Computed values

Within HSE06, a (110)-oriented IrNiCu₄ surface (P4/mmm, no. 123) (9.2 Å film) is found to have a work function of 4.89 eV.
A neutral zirconium-site vacancy (V_Zr) in HfZrTa₂Ge₂ (I4mm, no. 107) (30-atom cell, from the pure elements) was studied in r2SCAN+rVV10+SOC (remark: doubtful: it includes the strain energy of another functional's geometry), where its defect formation energy equals 4.81 eV.
Within HSE06, SrYAgSe₃ (P2₁/m, no. 11) is found to have a mean electron mass of 0.41 electron masses.
Within HSE06, a substitutional aluminum impurity at the boron site (Al_B) in CuHg₂BSe₄ (I4̄, no. 82) (1 in 5) is found to have a computed widest gap near the Fermi level of 0.777 eV and a computed gap between filled and empty levels of 0.777 eV.
Within r2SCAN+SOC, a (110)-oriented Pt₂Au surface (I4/mmm, no. 139) (9.9 Å film) (remark: doubtful: it includes the strain energy of another functional's geometry) is found to have a surface energy of 1.77 J/m².
Within r²SCAN, a substitutional gold impurity at the platinum site (Au_Pt) (site 1 of 7) in Ru₅Pt₇ (Cm, no. 8) (1 in 21) is found to have a lattice constant a of 11.68 Å, a lattice constant b of 3.847 Å, a lattice constant c of 8.709 Å, a mean distance from the doped site to its 12 nearest neighbours of 2.793 Å and a change in volume per atom of 0.407 %.
A substitutional cadmium impurity at the palladium site (Cd_Pd) in Hf₃Pd₃Zn₂ (P6₃/mcm, no. 193) (1 in 12) was studied in PBEsol, where its density of states within about 0.4 eV of the Fermi level equals 0.602 states/eV per atom.
Within PBEsol, a (101̄0)-oriented Y₂IrGa₃ surface (P6₃/mmc, no. 194) (14.1 Å film) is found to have a density of states within about 0.2 eV of the Fermi level of 0.448 states/eV per atom.
Within PET-OMAD-S (machine-learned potential), a substitutional sulfur impurity at the nitrogen site (S_N) (site 1 of 4) in TiNbW₄N₆ (Pmm2, no. 25) (1 in 12) is found to have a substitution energy of 2.21 eV.
a (010)-oriented ordered Mg₀.₅Hg₀.₅S surface (Pna2₁, no. 33) (4.1 Å film) was studied in HSE12s, where its ionization potential equals 6.87 eV.
Within PBEsol, a substitutional zinc impurity at the copper site (Zn_Cu) in RhCuSe₄ (P2/m, no. 10) (1 in 4) is found to have a substitution energy of -0.21 eV.
Within LDA, a (001)-oriented NbPtAu surface (Cmcm, no. 63) (6.9 Å film) is found to have a computed band gap of 0.00 eV.
Within MACE-MPA-0 (machine-learned potential), Hf₃NbCN₂ (I4mm, no. 107) is found to have a volume of 13.2 Å³ per atom.
Within SCAN, a substitutional silver impurity at the platinum site (Ag_Pt) in Pt₂Sn₃ (P6₃/mmc, no. 194) (25% Ag) is found to have a density of states within about 0.4 eV of the Fermi level of 0.313 states/eV per atom.
A neutral Cu interstitial in BaAg2IrF8 (P2/m) (36-atom cell) was studied in HSEsol, where its net spin moment of the cell equals 2 μB and its largest spin moment on one atom equals 0.582 μB.
Within r²SCAN, a (101)-oriented Nb₈Au surface (I4/mmm, no. 139) (9.5 Å film) is found to have a work function of 3.61 eV.
a (110)-oriented ordered Sr₀.₅Ca₀.₅O surface (P4/mmm, no. 123) (22.3 Å film) was studied in PBEsol (remark: doubtful: two programs disagree under PBEsol), where its computed smallest direct gap equals 2.690 eV.
SrCaPd₂CuGe₃ (P1, no. 1) was studied in rev-vdW-DF2 (remark: doubtful: it includes the strain energy of another functional's geometry), where its energy of formation equals -0.55 eV per atom.
a (110)-oriented K₂MnHgCl₆ surface (P1̄, no. 2) (3.6 Å film) was studied in r²SCAN (remark: not the ground state), where its largest spin moment on one atom equals 4.464 μB.
A neutral aluminum antisite on the nickel site (Al_Ni) in Zr₂NiAu₃Al₂ (P3m1, no. 156) (32-atom cell, from the pure elements) was studied in SevenNet-0 (machine-learned potential), where its defect formation energy equals 0.11 eV.
AuSn₃Sb (P2₁/c, no. 14) was studied in r²SCAN (remark: doubtful: it includes the strain energy of another functional's geometry), where its energy of formation equals 0.06 eV per atom.
CaPt₃B (Pm, no. 6) was studied in HSE03, where its density of states within about 0.4 eV of the Fermi level equals 0.290 states/eV per atom.
Within HSE06+D3(BJ), a neutral selenium-site vacancy (V_Se) (site 2 of 8) in ordered In₀.₇₅Ga₀.₂₅Se (P1, no. 1) (32-atom cell) is found to have a computed widest gap near the Fermi level of 0.952 eV and a computed gap between filled and empty levels of 0.952 eV.
a (001)-oriented Fe₂Ni surface (Pnma, no. 62) (11.3 Å film) was studied in EAM (force field), where its surface energy equals 1.93 J/m².